DFT results

r²SCAN gives AlHo2 [Pnma] an elastic constant C11 of 98.4 GPa, an elastic constant C12 of 31.2 GPa, an elastic constant C13 of 31.5 GPa, an elastic constant C22 of 108 GPa, an elastic constant C23 of 55.3 GPa and an elastic constant C33 of 92.7 GPa.
r²SCAN gives ScY7O12 [C2/c] an elastic constant C46 of 0.3 GPa.
r²SCAN gives Y3GeSe2 [Immm] an elastic constant C44 of 38.2 GPa, an elastic constant C55 of 74.9 GPa and an elastic constant C66 of 39.5 GPa.
r²SCAN gives Ti4AuSnN2 [P-6m2] an elastic constant C11 of 267 GPa, an elastic constant C12 of 116 GPa, an elastic constant C13 of 125 GPa, an elastic constant C33 of 305 GPa and an elastic constant C44 of 91.8 GPa.
r2SCAN+rVV10 gives C15H9BF2O3 [P-1] an elastic constant C11 of 15.1 GPa, an elastic constant C12 of 8.4 GPa, an elastic constant C13 of 9.6 GPa, an elastic constant C22 of 35.0 GPa, an elastic constant C23 of 5.2 GPa and an elastic constant C33 of 28.5 GPa.
r²SCAN gives Ag2YAsSe4 [P2/m] an elastic constant C44 of 32.4 GPa, an elastic constant C55 of 18.2 GPa, an elastic constant C66 of 14.8 GPa, an elastic constant C15 of 0.5 GPa, an elastic constant C25 of 3.4 GPa and an elastic constant C35 of -10.6 GPa.
r²SCAN gives Cu4La3 [Cmcm] an elastic constant C44 of 9.7 GPa, an elastic constant C55 of 21.1 GPa and an elastic constant C66 of 8.0 GPa.
r²SCAN predicts that RhSbAs [P2_1/c] has an elastic constant C11 of 243 GPa, an elastic constant C12 of 69.6 GPa, an elastic constant C13 of 72.8 GPa, an elastic constant C22 of 292 GPa, an elastic constant C23 of 62.0 GPa and an elastic constant C33 of 242 GPa.
r2SCAN+rVV10 predicts that Y6Sb2Te3Se [C2/m] has an elastic constant C11 of 153 GPa, an elastic constant C12 of 21.8 GPa, an elastic constant C13 of 26.9 GPa, an elastic constant C22 of 117 GPa, an elastic constant C23 of 66.2 GPa and an elastic constant C33 of 111 GPa.
r²SCAN gives LaRhO3 [Cmcm] an elastic constant C44 of 69.7 GPa, an elastic constant C55 of 59.1 GPa and an elastic constant C66 of 97.9 GPa.
r²SCAN predicts that Co3Fe4 [C2/m] has an elastic constant C44 of 147 GPa, an elastic constant C55 of 120 GPa, an elastic constant C66 of 141 GPa, an elastic constant C15 of 36.9 GPa, an elastic constant C25 of 1.6 GPa and an elastic constant C35 of -34.8 GPa.
r2SCAN+U gives InVO5P [P-1] an elastic constant C45 of 8.4 GPa, an elastic constant C46 of -5.2 GPa and an elastic constant C56 of 7.9 GPa.
r²SCAN predicts that SnCuCa [Imm2] has an elastic constant C11 of 129 GPa, an elastic constant C12 of 29.3 GPa, an elastic constant C13 of 45.6 GPa, an elastic constant C22 of 92.8 GPa, an elastic constant C23 of 35.3 GPa and an elastic constant C33 of 110 GPa.
r²SCAN predicts that PdMg2Sc [Cmcm] has an elastic constant C11 of 81.5 GPa, an elastic constant C12 of 68.0 GPa, an elastic constant C13 of 62.0 GPa, an elastic constant C22 of 99.3 GPa, an elastic constant C23 of 46.3 GPa and an elastic constant C33 of 90.1 GPa.
r2SCAN+U predicts that G-type Ce2Si2O7 has an elastic constant C44 of 50.4 GPa, an elastic constant C55 of 41.6 GPa, an elastic constant C66 of 15.9 GPa, an elastic constant C15 of -19.5 GPa, an elastic constant C25 of -3.0 GPa and an elastic constant C35 of -20.7 GPa.
r²SCAN gives Al2Mg3Y2 [Cmmm] (remark: elastically unstable) an elastic constant C11 of 102 GPa, an elastic constant C12 of 29.5 GPa, an elastic constant C13 of 43.0 GPa, an elastic constant C22 of 104 GPa, an elastic constant C23 of 21.7 GPa and an elastic constant C33 of 67.3 GPa.
r²SCAN predicts that Ga2Pt5Fe [Cmmm] has an elastic constant C44 of 119 GPa, an elastic constant C55 of 80.9 GPa and an elastic constant C66 of 93.3 GPa.
r²SCAN predicts that AlIn3Pd12 [P4/mmm] has an elastic constant C11 of 188 GPa, an elastic constant C12 of 151 GPa, an elastic constant C13 of 155 GPa, an elastic constant C33 of 187 GPa, an elastic constant C44 of 73.3 GPa and an elastic constant C66 of 71.6 GPa.
r2SCAN+U gives Fe3Na7O8 [P-1] an elastic constant C24 of -13.3 GPa, an elastic constant C25 of -1.1 GPa, an elastic constant C26 of -8.9 GPa, an elastic constant C34 of 0.9 GPa, an elastic constant C35 of -6.1 GPa and an elastic constant C36 of 1.1 GPa.
r2SCAN+U predicts that MnBi2F8 [C2/m] has an elastic constant C11 of 134 GPa, an elastic constant C12 of 98.5 GPa, an elastic constant C13 of 64.3 GPa, an elastic constant C22 of 178 GPa, an elastic constant C23 of 118 GPa and an elastic constant C33 of 138 GPa.
r²SCAN gives CoGaGe [Pnma] an elastic constant C11 of 248 GPa, an elastic constant C12 of 70.1 GPa, an elastic constant C13 of 115 GPa, an elastic constant C22 of 156 GPa, an elastic constant C23 of 90.1 GPa and an elastic constant C33 of 206 GPa.
r²SCAN gives AgSO4·H2O [P-1] an elastic constant C11 of 76.5 GPa, an elastic constant C12 of 29.5 GPa, an elastic constant C13 of 22.3 GPa, an elastic constant C22 of 55.1 GPa, an elastic constant C23 of 22.3 GPa and an elastic constant C33 of 42.6 GPa.
r²SCAN gives V9Se8 [P1] an elastic constant C11 of 109 GPa, an elastic constant C12 of 18.4 GPa, an elastic constant C13 of 29.1 GPa, an elastic constant C22 of 147 GPa, an elastic constant C23 of 27.8 GPa and an elastic constant C33 of 125 GPa.
r²SCAN gives SnNi2Mg3 [Fd-3m] an elastic constant C11 of 159 GPa, an elastic constant C12 of 48.1 GPa and an elastic constant C44 of 37.1 GPa.